r2SCAN on r2SCAN+rVV10 geometries run on amorphous Al2O3 with 7.2 F atoms/nm², surface Al atom (bonded to F and 4 O, and to S of the adsorbate; 1.7 Å below the adsorbate-free surface's top heavy atom) beside intact adsorbed EtSH, coverage 0.90 × 10¹⁴ cm⁻² (remark: one small patch, and a learned potential made the glass; the surface is metastable, as it has a lower form; a bond of the surface opens) finished: Bader effective charge of aluminum in the ground state = 2.50 e, Q_Bader of Al (final state, incl. core-hole charge) = 2.84 e